{"compound": "amorphous InGaZnO4 (cooled at 3 K/ps)", "system": "O atom (bonded to 2 In, 1 Ga and 1 Zn; 3.31 Å from the defect) at interstitial H (charge -1; as H on metal; nearest metals Zn at 1.6 Å, In at 1.8 Å, In at 3.4 Å, In at 3.4 Å and Zn at 3.4 Å)", "method": "HSE06 on r2SCAN geometries", "remark": "such values missed their lab check; a learned potential made the glass; usually not the lowest form at this charge; includes a lasting rearrangement of the glass", "quadrupole coupling C_Q of ¹⁷O [MHz]": -1.23}
{"compound": "BuSH adsorbed on bare Rh(111)", "system": "molecularly adsorbed at 1.01 per nm²", "method": "r2SCAN+rVV10", "remark": "at best metastable, as a reacted form is lower in r2SCAN+rVV10", "shortest bond from adsorbate S to surface Rh [Å]": 2.24, "largest change in S-C bond length on adsorption [Å]": 0.041, "largest change in S-H bond length on adsorption [Å]": 0.017, "largest change in C-H bond length on adsorption [Å]": 0.015}
{"compound": "Σ3 (111)[1-10] symmetric tilt grain boundary in bcc Mo", "method": "PBEsol", "remark": "the same calculation in r2SCAN missed its lab check", "grain boundary energy [J/m²]": 1.957}
{"compound": "an isolated pair of neutral Xe and W atoms", "system": "lowest electronic state found, positive if the W end is positive", "method": "scalar-relativistic r2SCAN", "dipole moment (2.6 Å apart) [D]": -2.68, "dipole moment (2.8 Å apart) [D]": -2.21, "dipole moment (3 Å apart) [D]": -1.75, "dipole moment (3.25 Å apart) [D]": -1.24}
{"compound": "H-free amorphous silicon oxycarbide with 9 at.% C (Si42C10O64 model)", "system": "one Xe atom, at rest in the lowest-energy site of one cell, centered 3.55 Å from the nearest atom of the pristine glass, shortest contact Xe–O 3.56 Å", "method": "r2SCAN+rVV10", "remark": "the glass is a bond-switching model", "Bader charge of Xe [e]": 0.03, "largest displacement of an atom of the glass [Å]": 0.01, "strain energy of the glass [eV]": 0.00}
{"compound": "the gas-phase reaction Ti(C5Me5)(OMe)3 + H2O → Ti(C5Me5)(OH)(OMe)2 + MeOH", "method": "PBE0-D3(BJ)", "magnitude of the transition state's imaginary frequency [cm-1]": 722, "O-H distance in the transition state (breaking bond) [Å]": 1.164, "Ti-O distance in the transition state (breaking bond) [Å]": 2.096, "O-H distance in the transition state (forming bond) [Å]": 1.227, "Ti-O distance in the transition state (forming bond) [Å]": 2.129}
{"compound": "reaction SiH3(NH2)(g) + e⁻ → SiH2(NH2)⁺(g) + H⁻(g) + e⁻", "method": "CCSD(T)//ωB97X-D3(BJ)", "remark": "not checked against measurements", "thermochemical threshold energy at 0 K [eV]": 9.80}
{"compound": "Si", "system": "selenium at a substitutional site (Se_Si), charge state +1, 1 unpaired electron, free-carrier scattering neglected, defect concentration 1 × 10²⁰ cm⁻³", "method": "PBEsol (partly with r2SCAN force constants) + T-matrix and Boltzmann transport", "remark": "the same calculation in r2SCAN missed its lab check on dopants that give free carriers; leaves out scattering by the defect's spin or reorientation; from a small supercell, whose images affect the defect strongly", "lattice thermal conductivity at 300 K (free paths limited by boundaries to 20 nm) [W/(m K)]": 11.5, "lattice thermal conductivity at 300 K (free paths limited by boundaries to 100 nm) [W/(m K)]": 20.2, "lattice thermal conductivity at 300 K (free paths limited by boundaries to 1000 nm) [W/(m K)]": 31.6}